Simulation summary

Calculations on a vacancy of Si in α-quartz SiO2 [P3221] (net spin 0 μB at charge -2 and 1 μB at charge -3) with r2SCAN meta-GGA (remark: a lower electronic state was found; an unsure charge correction; one vibration describes it poorly; from an extrapolated curve; such values missed their lab check) yield a Huang–Rhys factor on the q = -3 potential energy surface, starting from the q = -2 structure of 210.